At the HSE06 level, the $\mathrm{Cd_{Al}}$ defect in cubic ordered AlSb$_{0.125}$As$_{0.875}$ (space group F$\bar{4}$3m) (an ordered alloy, on the 16e site with 3 As + 1 Sb neighbours at a mean 2.49 Å) shows a distance from the Cd atom to its nearest neighbour, As (charge 0) of 2.57 Å, a displacement of the Cd atom from the lattice site (charge 0) of 0.14 Å, a distance from the Cd atom to its nearest neighbour, As (charge -1) of 2.59 Å and a displacement of the Cd atom from the lattice site (charge -1) of 0.08 Å.